{"formula": "SrScHfPt2", "sg": "I-4m2", "case": "(100) surface, 6.8 Å film", "xc": "DFT (PBEsol)", "surface energy [J/m²]": 1.40}
{"formula": "tetragonal TaRhCoZn", "sg": "#119", "xc": "HSE12+SOC", "density of states within about 0.2 eV of the Fermi level [states/eV per atom]": 0.241, "mean Fermi velocity [10⁵ m/s]": 7.528}
{"formula": "orthorhombic scandium sesquiselenide", "sg": "#70", "case": "(001) face, 17.1 Å film", "xc": "r2SCAN meta-GGA", "electron affinity [eV]": 4.31}
{"formula": "MgCd2Se3", "sg": "Cm", "case": "S substituting for Se (site 2 of 6), 1 in 12", "xc": "r2SCAN meta-GGA", "lattice constant a [Å]": 22.21, "lattice constant b [Å]": 4.282, "lattice constant c [Å]": 7.405, "mean distance from the doped site to its 4 nearest neighbours [Å]": 2.545, "change in volume per atom [%]": -1.096}
{"formula": "tetragonal In9Sn2Bi", "sg": "#123", "case": "neutral In on the Sn site, 24-atom cell", "xc": "r2SCAN+SOC", "remark": "doubtful: the cells may differ in a second way, such as a distortion that only some of them made, so their differences needn't come from the stated change", "density of states within about 0.4 eV of the Fermi level [states/eV per atom]": 0.465}
{"formula": "tetragonal Nb3Te2", "sg": "#139", "xc": "sX-LDA", "density of states within about 0.4 eV of the Fermi level [states/eV per atom]": 0.471}
{"formula": "rhombohedral K4ZnSb2", "sg": "#166", "case": "(10-10) face, 8.6 Å film", "xc": "DFT (PBEsol)", "surface energy [J/m²]": 0.30}
{"formula": "rhombohedral Pt6Ga8Si", "sg": "#148", "case": "neutral Ga vacancy (6-fold site), 30-atom cell", "xc": "r2SCAN meta-GGA", "mean outward shift of the defect site's first shell of neighbours [Å]": 0.027, "largest shift of a host atom [Å]": 0.183}
{"formula": "triclinic Na3Sr3La3O2F16", "sg": "#1", "case": "far pair", "xc": "MS1", "remark": "doubtful: it includes the strain energy of another functional's geometry", "interaction energy of the pair (negative for attraction) [eV]": -0.035}
{"formula": "tetragonal Mo5Sb4", "sg": "#87", "case": "Sn-on-Sb substitution, 1 in 12", "xc": "HSEsol", "density of states within about 0.4 eV of the Fermi level [states/eV per atom]": 0.422}
{"formula": "monoclinic IrIn", "sg": "#12", "case": "(010) face, 8.9 Å film", "xc": "HSE03", "remark": "doubtful: it includes the strain energy of another functional's geometry", "surface energy [J/m²]": 1.33}
{"formula": "tetragonal Ru2NiCu", "sg": "#123", "case": "(110) face, 3.6 Å film", "xc": "DFT (PBEsol)", "remark": "doubtful", "density of states within about 0.2 eV of the Fermi level [states/eV per atom]": 1.527}